Simulation summary

Within AM05, Hf4CO (Imma) (remark: doubtful: it includes the strain energy of another functional's geometry) is found to have a heat of formation of -1.19 eV per atom.

hexagonal Co$_4$RuNi (No. 187) was studied in MACE-MPA-0 (machine-learned potential), where its heat of formation equals 0.09 eV per atom.

Within RPA@PBEsol, cubic WAgCoCu (No. 216) (remark: doubtful: it includes the strain energy of another functional's geometry) is found to have a heat of formation of 0.63 eV per atom.

monoclinic K$_2$Ge$_2$Se$_5$ (No. 14) was studied in DFT (r2SCAN), where its heat of formation equals -0.81 eV per atom.

Within SG4, orthorhombic Cu$_2$GeS$_2$Te (No. 44) is found to have a heat of formation of -0.21 eV per atom.

tetragonal Na$_2$TlPO$_4$ (No. 121) was studied in hybrid DFT (HSE06), where its heat of formation equals -2.05 eV per atom.

Within DFT (r2SCAN), orthorhombic Cu$_4$Hg$_2$SiGeS$_8$ (No. 38) is found to have a heat of formation of -0.44 eV per atom.

Within DFT (PBEsol), orthorhombic In$_6$PAs$_5$ (No. 21) is found to have a heat of formation of -0.21 eV per atom.